Q: What does PET-OMAD-S (machine-learned potential) give for PtCu4Ag (C2/m, monoclinic)?
A: The formation energy from the elements is -0.04 eV/atom.

Task: estimate the GAM result for Zr2Nb2Ta4SiGe3 (I4mm, tetragonal).
Answer: formation energy from the elements -0.51 eV/atom

Q: What does PBEsol give for KNaCu2S2 (Imm2, orthorhombic)?
A: The formation energy from the elements is -0.68 eV/atom.

Q: What does HSE06 give for Mg5S4Te (I4/m, tetragonal)?
A: The formation energy from the elements is -1.38 eV/atom.